Computed values

formula	symmetry	system	theory	result
MoS3	-	nanosheet	GGA-PBE	computed band gap 1.11 eV
V2MgO6	#225	-	HSEsol	computed smallest valence-to-conduction band gap at the same k-point 0.854 eV
P-AuBr	-	-	PBE0	computed smallest valence-to-conduction band gap at the same k-point 2.993 eV
Zr4TaC5	I4/mmm	+0.8% uniaxial strain along [100]	GGA-PBEsol	unit cell dimension c 23.06 Å; theoretical density 8.115 g/cc; mean nearest-neighbour distance 2.274 Å; shortest center-to-vertex distance in the C coordination polyhedron 2.215 Å; d_max from C to its first coordination shell 2.385 Å; average lateral strain -0.174 %
HgPbSSe	#160	-	LDA	ΔHf -0.21 eV/atom
Cs4BiNbI12	R-3m	-	GGA-PBE	cell volume per atom 50.0 Å³/atom
In3AsSb2	#156	-	PET-OMAD-S (machine-learned potential)	cell volume per atom 32.4 Å³/atom
ordered NbAs0.5P0.5	#44	+1.5% uniaxial strain along [001]	GGA-PBEsol	lattice parameter a 3.345 Å; unit cell dimension b 3.385 Å; unit cell dimension c 11.62 Å; theoretical density 7.364 g/cc; mean nearest-neighbour distance 2.546 Å; shortest center-to-vertex distance in the As coordination polyhedron 2.589 Å